DFT results

transition-state theory on ωB97M-V//r2SCAN+rVV10 run on hydrogen-passivated silicon (001) 2×1 surface at +1.5% strain parallel to the surface, reaction SiCl2(g) + H* → SiHCl2* (insertion in a surface bond) at a surface Si atom, 2.44 nm² cell (remark: not checked against measurements) finished: log10 of the reaction rate per free site in s⁻¹ from the gas at 1 Torr and 400 °C = -0.9, log10 of the reaction rate per free site in s⁻¹ from the gas at 1 Torr and 600 °C = -0.3, log10 of the reaction rate per free site in s⁻¹ from the gas at 1 Torr and 800 °C = 0.1, log10 of the reaction rate per free site in s⁻¹ from the gas at 1 Torr and 1000 °C = 0.4, log10 of the rate constant in s⁻¹ from the adsorbed state at 400 °C = 6.1, log10 of the rate constant in s⁻¹ from the adsorbed state at 600 °C = 7.5
r2SCAN+rVV10 run on methylated a-SiO2 representing SiOCH, with surface densities of 2.8 nm⁻² for Si-CH3 and 1.4 nm⁻² for OH, reaction O-H* + MoO2Cl2 → O-MoO2Cl* + HCl at a full inhibitor layer of butylphosphonic acid (bound by BuPO3H2 + OH* → PC4H10O3* + H2O; 0.7 per nm²), 1.45 nm² cell (remark: not checked against measurements; an unconfirmed saddle; one patch of a glass that a learned potential made; the slab may have a lower form) finished: TS energy relative to separated reactants = 0.63 eV, activation barrier relative to the adsorbed state = 1.55 eV
r2SCAN run on a-InGaZnO4 (cooling rate 3 K/ps), Zn atom (bonded to 3 O and 1 H; to 4 O without the defect; 1.69 Å from the defect) at an O vacancy holding one H (charge +1; as H on metal; the missing O was bonded to 2 Ga and 2 Zn; nearest metals Zn at 1.6 Å, Zn at 2.2 Å, Ga at 2.3 Å, Ga at 2.6 Å and Ga at 3.5 Å) (remark: such values missed their lab check; a learned potential made the glass) finished: ⁶⁷Zn quadrupole coupling constant (C_Q) = 18.1 MHz, electric field gradient asymmetry parameter = 0.62
transition-state theory on rev-vdW-DF2//r2SCAN+rVV10 run on clean (110)-oriented NiAl surface, reaction [C6H6N]* + Hf(NMe2)4 → NMe2* + [C6H6N]Hf(NMe2)3 (Hf(NMe2)4 = tetrakis(dimethylamido)hafnium) at a full inhibitor layer of aniline (bound by aniline → C6H6N* + ½ H2; 4.3 per nm²), less one molecule per cell,, 0.92 nm² cell, gas at 10 Pa (remark: not checked against measurements; crowded by its periodic images; from a constrained structure, not a true saddle; with estimated vibrations) finished: log10(net TOF / s⁻¹) at 150 °C, without competing reactions = -23.8, log10(net TOF / s⁻¹) at 250 °C, without competing reactions = -20.5, log10(net TOF / s⁻¹) at 350 °C, without competing reactions = -18.3
HSE06-D3(BJ)//r2SCAN+rVV10 run on β-Si3N4(0001) with 6.0 NH2 and 6.0 NH per nm², reaction Hf-N-H* + TaCl5 → Hf-N-TaCl4* + HCl (next cycle's ligand exchange; following N-H* + HfCl4 → N-HfCl3* + HCl and then N-HfCl3* + NH3 → N-HfCl2(NH2)* + HCl and then N-HfCl2(NH2)* + NH3 → N-HfCl(NH2)2* + HCl and then N-HfCl(NH2)2* + NH3 → N-Hf(NH2)3* + HCl; the grafted Hf is bonded to one N and two NH2 of the surface), 1.50 nm² cell (remark: not checked against measurements) finished: energy of the separated products relative to the separated reactants = -1.05 eV, E(separated products, best site found) − E(separated reactants) = -1.62 eV, energy change from separated reactants to products still adsorbed on the surface = -2.81 eV, energy cost of desorbing the gaseous product from the surface = 1.75 eV
harmonic transition-state theory on r2SCAN+rVV10//rev-vdW-DF2 run on surface step SiHOH(ads) → SiOH(ads) + H(ads) on CsCl-structured RuSi(110) with mixed Ru/Si termination (remark: the same calculation in rev-vdW-DF2 missed its lab check on barriers) finished: log10 k_fwd (s⁻¹) at 200 °C = 6.3, log10 k_fwd (s⁻¹) at 300 °C = 7.5, log10 k_fwd (s⁻¹) at 400 °C = 8.3, log10 of the reverse rate constant in s⁻¹ at 300 °C, per site at unit coverages = 6.8
optB88-vdW//rev-vdW-DF2 run on BHI(ads) → BI(ads) + H(ads) on the Mo(110) surface (remark: not checked against measurements) finished: ΔE_rxn (species adsorbed separately) = -0.06 eV
rev-vdW-DF2 run on the reaction CHCO* → CHC* + O* on Cu(111) finished: breaking C-O bond distance at the TS = 1.82 Å, magnitude of the imaginary vibrational wavenumber at the saddle point, slab kept rigid = 488 cm-1, net adsorbate charge at the transition state from Bader analysis = -1.26 e, E_ZPE(TS) − E_ZPE(IS) = -0.08 eV
r2SCAN+rVV10 run on hydroxylated m-HfO2(-111) with 2.3 terminal and 2.3 bridging OH groups per nm², band of the symmetric C-H stretch of CH3 bonded to C (one mode per cell) at the reacting site after the step O-H* + ZnEt2 → O-ZnEt* + C2H6, 1.3 nm² cell (remark: such values missed their lab check in r2SCAN+rVV10; the product may have lower forms) finished: ν̃_harm = 2974 cm-1, 0→1 transition wavenumber (Morse oscillator estimate) = 2841 cm-1, harmonic vibrational frequency upon H-to-D isotopic substitution = 2137 cm-1
HSE06+rVV10 on r2SCAN+rVV10 geometries run on single Pd atom on freestanding h-BN monolayer with a 21.8° tilt grain boundary of pentagon-heptagon (5-7) pairs containing B-B bonds (remark: not checked against measurements) finished: through-layer migration barrier for an atom landing on the upper face, relative to its landing site = 4.00 eV, out-of-plane diffusion barrier across the sheet from the bottom side, from the landing site = 3.87 eV
r2SCAN+rVV10 run on SiH(NMe2)3 adsorbed on bare Pt(111), coverage 0.94 per nm², intact (remark: at best metastable, as a reacted form is lower in r2SCAN+rVV10) finished: deformation energy of the surface = 0.05 eV, E_def(adsorbate) = 0.50 eV, interaction energy of the deformed adsorbate and surface = -2.60 eV, Ec^nl contribution to E_ads = -0.87 eV
rev-vdW-DF2 run on the reaction acac* + N2H4* → Hacac* + NH2NH* on Ir(211), Hacac: acetylacetone (enol), acac: acetylacetonate (remark: this method missed its lab check) finished: transition-state energy relative to the separately adsorbed reactants = 1.10 eV